Within optB88-vdW//rev-vdW-DF2, SiH/PtSi(011), Si-terminated (axes b < a < c) (1.58 nm² surface supercell) (remark: not checked against measurements; the surface itself rearranges; a forced packing, past saturation) is found to have an average formation energy per adsorbed species at 12.7 per square nanometre, relative to SiH₄ and H₂ in the gas phase of 0.02 eV.

C5H5 adsorbed on Ru(101̄1) (1.59 nm² surface supercell) was studied in rev-vdW-DF2 (remark: not checked against measurements), where its average formation energy per adsorbed species at 0.6 per square nanometre, relative to CH₄ and H₂ in the gas phase equals 3.24 eV, its average formation energy per adsorbed species at 1.3 per square nanometre, relative to CH₄ and H₂ in the gas phase equals 3.33 eV, its average formation energy per adsorbed species at 1.9 per square nanometre, relative to CH₄ and H₂ in the gas phase equals 3.44 eV, its average formation energy per adsorbed species at 2.5 per square nanometre, relative to CH₄ and H₂ in the gas phase equals 3.51 eV, its average formation energy per adsorbed species at 3.2 per square nanometre, relative to CH₄ and H₂ in the gas phase equals 3.73 eV and its average formation energy per adsorbed species at 3.8 per square nanometre, relative to CH₄ and H₂ in the gas phase equals 3.96 eV.

an adlayer of atomic Cl on Al/Ru-terminated RuAl(110) (1.01 nm² cell) was studied in rev-vdW-DF2 (remark: not checked against measurements; a forced packing, past saturation), where its E_f per adsorbate at 15.8 nm⁻² (average, referenced to Cl₂(g)) equals -0.90 eV.

Within optB88-vdW//rev-vdW-DF2, an adlayer of Me-amd on Si-terminated CoSi2(111) (1.49 nm² cell, Me-amd: N,N'-dimethylacetamidinate) (remark: not checked against measurements; at best metastable in rev-vdW-DF2; a forced packing, past saturation) is found to have a mean formation energy per adsorbate at 4.7 per nm², referenced to CH₄(g), NH₃(g) and H₂(g) of 4.26 eV.